DFT results

β-gallium sesquioxide, O-site P, on the O site with 3 Ga neighbours at a mean 1.91 Å, net spin 1 μB at charge 0 and 0 μB at charge -1 by DD-r2SCAN (remark: one charge is never the lowest (negative U); such barriers missed their lab check, and real ones can be far lower) -> classical activation energy for electron capture at charge 0, from the CC diagram 0.14 eV, E_b (Marcus), electron capture, q = 0 0.13 eV
4H-carborundum, P-C pair (P_Si–C_Si), on the quasi-cubic site of Si and the quasi-cubic site of Si, net spin 0 μB at charge +1 and 1 μB at charge 0 by HISS (remark: one charge is never the lowest (negative U); from an extrapolated curve; such barriers missed their lab check, and real ones can be far lower) -> classical activation energy for electron capture at charge +1, from the CC diagram 0.33 eV, E_b (Marcus), electron capture, q = +1 0.16 eV, activation barrier for capture of a hole at charge 0, Marcus model 0.64 eV